F-adsorbed Ru(10-10) (θ = 2.2 F/nm², initially adsorbate-free surface), reaction HF(g) → F(surface) + 1/2 H2(g), 0.92 nm² cell | r²SCAN+rVV10 (remark: this method missed its lab check; not fully relaxed; r2SCAN+rVV10's magnetism here may be an artefact) | average reaction energy from zero to this coverage -0.76 eV
β-Si3N4, Si–Si defect pair (Si_N–Si_N), charge +1, spin 1/2, on the N site with 3 Si at a mean 1.73 Å and the N site with 3 Si at a mean 1.73 Å, about C3 symmetry, nucleus: N with 3 Si at 1.72 Å, 6.01 Å from the atom with the most spin | r²SCAN on HSE06 geometries (remark: this charge is never the stable one) | C_Q(¹⁴N) -1.88 MHz | spin-up minus spin-down electron count in the atom's Voronoi cell 0.004 electrons
alpha-Al2O3, substitutional Au on the Al site, charge -1, spin 1/2, about C1 symmetry | HSE | total spin-up minus spin-down population of the Al atoms 0.00 electrons | total spin-up minus spin-down population of the Au atoms 0.57 electrons | total spin-up minus spin-down population of the O atoms 0.43 electrons
TiH2I2 + BH3 → TiH3I + BH2I (gas-phase ligand exchange) | collision-limit rate theory on ωB97M-V//ωB97X-D3(BJ) (remark: not checked against measurements; no saddle was found, and the real rate may be far lower; the pair may be trapped as a complex) | upper bound on log10(reaction probability per collision) at 100 °C (high-pressure limit) -15.8 | upper bound on log10(reaction probability per collision) at 200 °C (high-pressure limit) -12.4 | upper bound on log10(reaction probability per collision) at 300 °C (high-pressure limit) -10.1 | upper bound on log10(reaction probability per collision) at 400 °C (high-pressure limit) -8.5